Calculated properties

We ran r2SCAN with HSE06 band edges on a vanadium-on-tin substitution in stannite Cu2MgSnS4 (at the chemical potential limit most favorable to the defect) and found that its charge-state +1 formation energy (EF at the VB maximum) is 0.51 eV, its charge-state 0 formation energy (EF at the VB maximum) is 1.00 eV and its charge-state -1 formation energy (EF at the VB maximum) is 2.15 eV.